First-principles data

- MgOsYSc (space group F-43m, cubic): PBEsol theoretical density 7.352 g/cm^3, average nearest-neighbor distance ⟨dNN⟩ 2.946 angstrom, length of lattice vector a 6.802 angstrom, mean bond length between the Sc site and its 8 nearest neighbours 2.946 angstrom
- RuBiO3 (space group R3c, rhombohedral): PBEsol theoretical density 10.08 g/cm^3, average nearest-neighbor distance ⟨dNN⟩ 2.098 angstrom, length of lattice vector a 5.735 angstrom, c-axis length 12.42 angstrom, mean bond length between the Ru site and its 6 nearest neighbours 2.042 angstrom
- Ga2CoTe4 (space group P-42m, tetragonal): PBE theoretical density 5.551 g/cm^3, average nearest-neighbor distance ⟨dNN⟩ 2.592 angstrom, length of lattice vector a 5.964 angstrom, c-axis length 5.960 angstrom, mean bond length between the Co site and its 4 nearest neighbours 2.555 angstrom
- CuSb2GaS5 (space group P3m1, trigonal): PBE+D3(BJ) theoretical density 5.012 g/cm^3, average nearest-neighbor distance ⟨dNN⟩ 2.553 angstrom, length of lattice vector a 3.740 angstrom, c-axis length 14.69 angstrom, mean first-shell distance at the S site 2.639 angstrom
- cubic perovskite MgCsF3: PBEsol theoretical density 4.884 g/cm^3, average nearest-neighbor distance ⟨dNN⟩ 2.261 angstrom, length of lattice vector a 4.176 angstrom, mean bond length between the Mg site and its 6 nearest neighbours 2.088 angstrom
- B1 ScSb, -1% uniaxial strain along [001]: LDA theoretical density 5.861 g/cm^3, average nearest-neighbor distance ⟨dNN⟩ 2.848 angstrom, shortest Sb nearest-neighbour distance 2.848 angstrom, maximum distance from Sb to its first-shell neighbors 2.880 angstrom, strain averaged over the two transverse directions 0.117 %
- ordered Ba0.5Ca0.5TiO3 (space group P4/mmm, tetragonal): r2SCAN theoretical density 5.056 g/cm^3, average nearest-neighbor distance ⟨dNN⟩ 2.107 angstrom, length of lattice vector a 3.931 angstrom, c-axis length 7.847 angstrom, mean bond length between the Ca site and its 12 nearest neighbours 2.728 angstrom
- PbSi4Ge5 (space group R3m): PBE theoretical density 4.734 g/cm^3, average nearest-neighbor distance ⟨dNN⟩ 2.463 angstrom, length of lattice vector a 4.051 angstrom, c-axis length 50.54 angstrom, mean bond length between the Pb site and its 4 nearest neighbours 2.670 angstrom
- ordered AgGa0.5Al0.5S2 (space group Fmm2, orthorhombic): PBE theoretical density 4.168 g/cm^3, average nearest-neighbor distance ⟨dNN⟩ 2.367 angstrom
- PdK2F6 (space group Fm-3m, cubic): PBEsol theoretical density 3.541 g/cm^3, average nearest-neighbor distance ⟨dNN⟩ 2.144 angstrom, length of lattice vector a 8.243 angstrom, mean bond length between the K site and its 12 nearest neighbours 2.918 angstrom
- diamond cubic Si (space group Fd-3m): PBE theoretical density 2.273 g/cm^3, average nearest-neighbor distance ⟨dNN⟩ 2.371 angstrom, length of lattice vector a 5.475 angstrom, closest interatomic contact involving silicon 2.371 angstrom [experiment: density 2.33 g/cm³ (cubic, 298 K), a = 5.43 Å (298 K)]
- Co3MnLi4O8 (space group C2/m, monoclinic): PBE theoretical density 4.763 g/cm^3, average nearest-neighbor distance ⟨dNN⟩ 1.976 angstrom, length of lattice vector a 10.02 angstrom, unit-cell parameter b 5.682 angstrom, c-axis length 5.745 angstrom, angle between the a and c axes of the conventional cell 124.3 °